DFT results

With r²SCAN, we obtain for a neutral zinc-site vacancy in Zn20Ge2Si18AsN39 (space group P1, triclinic) (zinc-rich environment) a formation energy of 1.17 eV.
Calculations on NbIrBa2O6 (space group P6_3/mmc, hexagonal) with HSE yield a magnetic moment of 0.00 μB per atom.
With r2SCAN+rVV10, we obtain for SnCaSeS (space group R3m, rhombohedral) a magnetic moment of 0.00 μB per atom.
With r2SCAN+rVV10, we obtain for SnSe2 (space group Fd-3m, cubic) a formation energy of -0.43 eV per atom. As measured, SnSe2 (P-3m1) has a formation enthalpy of -124.7 kJ/mol (298 K).
Calculations on YAsO3 (space group Pnma, orthorhombic) with HSE yield a volume of 13.8 Å³ per atom.
With r²SCAN, we obtain for BeNiCoSi (space group P4mm, tetragonal) a formation energy of -0.42 eV per atom.
Calculations on Zr7Mg16SbO32 (space group P2/m, monoclinic) with r²SCAN yield a density of 3.81 g/cm³, an energy above competing phases of 111 meV/atom and a cohesive energy of 5.94 eV/atom.
With HSE, we obtain for SrB2C2 (space group I4/mcm, tetragonal) a calculated least direct gap of 1.40 eV, a calculated band gap with spin-orbit coupling of 0.87 eV, a density of 3.75 g/cm³ and an energy above competing phases of -12 meV/atom.